Simulation summary

formula & symmetry & case & functional & result \\
\hline
Ca2ZnBi2 & Ibam & - & PBE+D3(BJ) & electronic density of states near the Fermi level (within about 0.2 eV) 0.109 states/eV per atom \\
Sn6O & P-31m & - & PBE & electronic density of states near the Fermi level (within about 0.2 eV) 0.542 states/eV per atom \\
TaNbCN & Pmm2 & +2.4% biaxial strain parallel to (010) & r2SCAN & electronic density of states near the Fermi level (within about 0.2 eV) 0.545 states/eV per atom; average Fermi velocity 3.638 10⁵ m/s; energy relative to the unstrained structure 27.51 meV atom⁻¹; average of the two in-plane principal stresses (tension taken as positive) 15.67 GPa \\
Hg2SeTe & P4/mmm & - & AM05 & electronic density of states near the Fermi level (within about 0.2 eV) 0.536 states/eV per atom; average Fermi velocity 7.135 10⁵ m/s \\